DFT results

compound & space group & system & theory & remark & substitutional energy [eV] \\
\hline
NbFeRh6 & P4/mmm & Mn substituting for Fe, 1 in 4 & DFT-PBEsol & - & -0.24 \\
LaPtAuAl$_5$ & Imm2, #44 & Lu$_{La}$, 1 out of 4 & MACE-MPA-0 (machine-learned potential) & - & 0.70 \\
LaCo$_2$ & Fd$\bar{3}$m, #227 & Fe$_{Co}$, 1 out of 16 & DFT-PBEsol & - & 0.18 \\
LiRaAgAs$_2$ & I$\bar{4}$m2, #119 & Pb$_{As}$, 1 out of 10 & PET-MAD-S 1.6 (machine-learned potential) & - & 1.34 \\
NaBa3TaO6 & R-3c & Hf substituting for Ta, 1 in 4 & DFT-HSE06 & - & 2.37 \\
Mo$_2$SSe$_2$Te & - & As$_{Se}$ (site 2 of 2) in a sheet, 1 out of 12 & PET-OMat-S (machine-learned potential) & - & 1.05 \\
Cd$_5$Hg$_2$Te$_7$ & Cm, #8 & Se$_{Te}$ (site 3 of 7), 1 out of 21 & DFT-HSE06 & - & -0.19 \\
As$_2$Se$_3$ (arsenic triselenide) & C2/m, #12 & vanadium substitutional on As (3-fold site), 1 out of 12 & rVV10 & - & -0.52 \\
Ba$_2$LaHfO$_6$ & C2/m, #12 & Sc$_{Hf}$, 1 out of 4 & optB88-vdW & doubtful: it includes the strain energy of another functional's geometry & 2.90 \\
RhGa4Al & I4/mcm & Sn substituting for Al, 1 in 4 & DFT-r2SCAN & doubtful & 0.94 \\
NiZnAs & F-43m & Al substituting for Zn, 1 in 8 & r2SCAN+rVV10 & - & -0.79 \\
Al$_3$P$_2$As & Cmc2$_1$, #36 & Sn$_{Al}$ (site 2 of 3), 1 out of 36 & DFT-HSE06 & - & 2.49 \\